DFT results

tetragonal CaPd₄P₂ in P4₂/mnm, No. 136
functional: r2SCAN
lattice constant a: 7.786 Å
cell length c: 3.707 Å

beta-As2Te3 in R-3m, sheet, 3 layers
functional: HSE06+D3
computed minimum vertical band gap: 0.740 eV
mh* (harmonic average over directions): 0.413 m_0
measured: bulk As2Te3 (monoclinic, C2/m): band gap = 1.0 eV (0 K)

scheelite-type SrMoO₄, potassium incorporated on the strontium sublattice, substitution level 1/8
functional: HLE16
total spin moment ms of the cell: 1.006 μ_B
largest atomic spin magnetic moment: 0.074 μ_B

rhombohedral Tl₂InTiCl₆ in R3̄, No. 148, manganese incorporated on the titanium sublattice, substitution level 1/4
functional: PBEsol
density of states within about 0.4 eV of the Fermi energy: 0.332 states/eV per atom
spin polarization near EF: 81.15 %
total spin moment ms of the cell: 7 μ_B
largest atomic spin magnetic moment: 4.367 μ_B

tetragonal ScHfN₂(110) surface in P4/mmm, No. 123, slab thickness = 4.5 Å
functional: r²SCAN+D3(BJ)+SOC
remark: doubtful: it includes the strain energy of another functional's geometry
surface energy per unit area: 1.98 J m-2

orthorhombic Ta₆W₅Ru in Immm, No. 71, neutral antisite ruthenium on the tungsten sublattice (site 3 of 3), supercell size: 24 atoms, reference: pure elements
functional: r2SCAN
energy of formation: -0.98 eV

Hf8Zr2C7N in Pm, middle pair
functional: PET-MAD-S 1.6 (machine-learned potential)
pairwise interaction energy ΔE_int (positive = repulsive): 0.061 eV

monoclinic W₉Sn₂Pt₁₆ in C2, No. 5, far configuration
functional: HISS
density of states within about 0.4 eV of the Fermi energy: 0.446 states/eV per atom

trigonal ordered Hg₀.₂₅Zn₀.₇₅S in P3m1, No. 156
functional: PBEsol
volume per atom: 20.6 Å^3/atom

tetragonal YAuO(100) surface in P4/nmm, No. 129, slab thickness = 5.7 Å
functional: r²SCAN+rVV10
electron affinity (EA): 2.95 eV

IrRh₄, (110) film, t_film ≈ 8 Å, surface ∥ parent {210}_cubic
functional: PBEsol
density of states within about 0.2 eV of the Fermi energy: 1.423 states/eV per atom

cubic NbNiCuAl(110) surface in F4̄3m, No. 216, slab thickness = 6.3 Å
functional: r2SCAN
work function: 4.60 eV

TiNb3C2N2 in R3m, neutral H interstitial, 32-atom cell, from the pure elements
functional: r2SCAN
energy of formation: 1.70 eV

monoclinic HfSn₂S₆ in C2/m, No. 12
functional: MACE-MPA-0+D3(BJ) (machine-learned potential)
wavenumber of the lowest-lying optical phonon at the Brillouin zone centre (negative if imaginary): 44.54 cm⁻¹

tetragonal V₈N(100) surface in P4₂/mnm, No. 136, slab thickness = 8.6 Å
functional: r2SCAN
work function: 4.76 eV

NbWMo2Co12 in Imm2, neutral Co vacancy (site 2 of 6), 32-atom cell, from the pure elements
functional: SevenNet-0 (machine-learned potential)
energy of formation: 1.72 eV

orthorhombic YInO₃(100) surface, slab thickness = 5.8 Å
functional: HISS
computed minimum vertical band gap: 4.116 eV

triclinic Pb₂Sn₂S₃Te in P1̄, No. 2, neutral sulfur vacancy (next to 2 Pb and 4 Sn), supercell size: 32 atoms, reference: pure elements
functional: PET-OMAD-S (machine-learned potential)
energy of formation: 1.85 eV

orthorhombic Ta₃VCu₂ in Amm2, No. 38
functional: r2SCAN
formation enthalpy: 0.09 eV per atom

trigonal Ni₂AuCuSn₄(101̄0) surface in P3̄m1, No. 164, slab thickness = 7.0 Å
functional: AM05
remark: doubtful: it includes the strain energy of another functional's geometry
surface energy per unit area: 1.19 J m-2

orthorhombic La₂Au₃AgAl₄ in C222, No. 21, indium incorporated on the aluminum sublattice (site 2 of 3), substitution level 1/12
functional: r2SCAN
density of states within about 0.4 eV of the Fermi energy: 0.493 states/eV per atom

Ba2Ga3Si in P-6m2, (11-20) surface, 4.3 Å film
functional: r2SCAN
surface energy per unit area: 0.74 J m-2

SnSb2Te4 in R-3m, Nb substituting for Sb, 1 in 8
functional: r²SCAN+rVV10
energy of substitution: -0.26 eV

Ni8Te in I4/mmm, (001) surface, 7.2 Å film
functional: PBEsol
computed Eg: 0.00 eV